Computed values

Compound & Symmetry & System & Theory & Result & experimental value \\
\hline
K₂BaPuF₈ & I4̄m2 & - & r2SCAN & magnetisation 0.22 T & - \\
ScNiRhSn & F4̄3m & Sn-119 Moessbauer spectrometry & r2SCAN & isomer shift against CaSnO3 or SnO2 (Sn) 1.29 mm/s; quadrupole splitting (Sn) 0.00 mm/s; field gradient Vzz (Sn) -0.017 ×10²¹ V/m²; field gradient's asymmetry (Sn) 0.00 & - \\
Sc₂TiAuN & P4/mmm & - & r2SCAN & formation energy -1.2 eV/atom & - \\
smithsonite (zinc(II) carbonate) & R3̄c & - & r2SCAN & hydrostatic bulk modulus 130 GPa & bulk modulus = 124 GPa \\
Sc2HfAs2 & P4/mbm & - & r2SCAN & shear modulus 70.0 GPa; Young's modulus 172 GPa; Poisson ratio 0.23; density 7.18 g/cm³; hydrostatic bulk modulus 105 GPa; universal anisotropy index 0.05 & - \\
SrRhIrSn₂ & P4/nmm & - & r2SCAN & width of hyperbolic range 0.00 eV; mean interband ε2 from 800 to 2500 nm 43 & - \\
TmScO₂Se & P2₁/m & - & r2SCAN & nearest neighbours (Sc–O) 2.04 Å; nearest neighbours (Tm–O) 2.18 Å; nearest neighbours (Sc–Se) 2.75 Å & - \\
AgBeCl₄ & I4̄ & - & r2SCAN+rVV10 & volume 23 Å³/atom & - \\
perovskite CaPdH3 & Pm-3m & - & r2SCAN & formation energy -0.6 eV/atom & - \\
Ba₂MnTaO₆ & C2/c & - & r2SCAN+U & nearest neighbours (Ta–O) 1.92 Å; nearest neighbours (Mn–O) 1.97 Å; nearest neighbours (Ba–O) 2.77 Å & - \\
C5H4Br2CuN & P21/c & - & r2SCAN+rVV10 & nearest neighbours (H–C) 1.08 Å; nearest neighbours (N–C) 1.34 Å; nearest neighbours (C–C) 1.38 Å; nearest neighbours (C–Br) 1.90 Å; nearest neighbours (N–Cu) 1.99 Å; nearest neighbours (Cu–Br) 2.46 Å & - \\
Hf₂Ga₅ & P4/mbm & - & r2SCAN & field gradient Vzz (Hf) -14.9 ×10²¹ V/m²; field gradient's asymmetry (Hf) 0.10; quadrupole coupling size (Hf) 1216 MHz; highest NQR line (Hf) 260 MHz & - \\
ordered LiTa₀.₅Nb₀.₅RuSi & P4̄m2 & - & r2SCAN shifted to the HSE06 gap & calculated onset above band gap 1.23 eV; onset of direct absorption at 10 per μm 2.16 eV; direct absorption at 589 nm 0.30 per μm; efficiency of an ideal solar cell 0.5 μm thick by direct absorption 6.3 % & - \\
ScAuGa₂ & P4/mmm & - & r2SCAN & resistivity times mean free path along worst axis 11.8 ×10⁻¹⁶ Ω m² & - \\
MgMnTeO6 & P312 & - & r2SCAN+U & bulk over shear modulus 1.74; longitudinal sound speed 6.80 km/s; transverse sound speed 3.88 km/s; mean sound speed 4.31 km/s; Debye temperature 581 K; minimum lattice thermal conductivity 1.7 W/(m K) & - \\
Tl₃AsSe₄ & Pnma & - & r2SCAN+rVV10 & field gradient Vzz (As) -1.06 ×10²¹ V/m²; field gradient's asymmetry (As) 0.49; quadrupole coupling size (As) 7.98 MHz; highest NQR line (As) 4.15 MHz & - \\